Formula & Symmetry & Functional & Remark & Average electron effective mass [mₑ] \\
\hline
BaLu2O4 & Fd-3m & HSE06 & - & 0.40 \\
Cs2PtS2 & Immm & LDA & doubtful & 0.91 \\
NaVI$_{3}$ & P6$_{3}$/mmc & r²SCAN & not the ground state & 1.45 \\
Na$_{3}$BiS$_{4}$ & I-42m & PBEsol & - & 0.55 \\
Li4TeSeS4 & No. 12 & r2SCAN+D3(BJ) & - & 0.38 \\
Sr$_{3}$PbO$_{4}$ & Pm-3m & HSE06 & - & 0.33 \\
RaMg$_{2}$TeS$_{2}$ & Immm & r²SCAN & - & 0.37 \\
K$_{2}$NaI$_{3}$ & Immm & vdW-DF & - & 0.33 \\
Li2AgSbS4 & I-42m & optPBE-vdW & - & 0.29 \\
Zn$_{3}$PCl$_{3}$ & Pm & PBEsol & - & 0.27 \\
SrScTe$_{3}$ & C2/m & r²SCAN & - & 0.79 \\
K2TeBr4I2 & I4/mmm & LDA & - & 0.32 \\
K$_{2}$Na$_{2}$GeO$_{4}$ & C2/m & LDA & - & 0.30 \\
ScBS$_{3}$ & C2/m & PBEsol & doubtful: two programs disagree under PBEsol & 2.17 \\
La$_{8}$Se$_{3}$S$_{9}$ & Pm & PBEsol & - & 0.44 \\
MgZn$_{4}$S$_{3}$Te$_{2}$ & Imm2 & PBEsol & - & 0.15 \\
Cu2Ga2SeS3 & C2 & PBEsol & - & 0.10 \\
SrCuP & F-43m & TASK & - & 0.15 \\
Ga$_{2}$SSe$_{2}$ & I4$_{1}$md & LDA & - & 0.20 \\
Sr$_{3}$PCl$_{3}$ & Pm-3m & TASK & - & 0.47 \\
ScPtP & F-43m & LAK & doubtful: the gap is so narrow that the bands may be inverted & 0.04 \\
MgZn$_{5}$O$_{6}$ & P-3m1 & PBEsol & - & 0.21 \\
K$_{4}$InI$_{3}$Br$_{2}$ & C2/m & PBEsol & doubtful & 0.39 \\
Y$_{2}$Se$_{3}$ & C2/m & EV93 & doubtful & 0.44 \\
La$_{2}$PtO$_{2}$ & I4/mmm & PBEsol & - & 0.38 \\
MgLa$_{2}$O$_{4}$ & Imma & r2SCAN+D3(BJ)-ATM & - & 0.52 \\
Al$_{2}$SiS & I-42d & r²SCAN & - & 0.34 \\
CuBOSe & Cc & TASK & - & 0.27 \\
ZnSiN$_{2}$ & R3m & r2SCAN+rVV10 & - & 0.26 \\
ScAlSe2O6F2 & No. 6 & r²SCAN & - & 1.60 \\
Na$_{2}$TeCl$_{4}$I$_{2}$ & I4/m & r²SCAN & doubtful & 0.18 \\
CdHgZn2S4 & Cm & PBEsol+D3(BJ) & - & 0.11 \\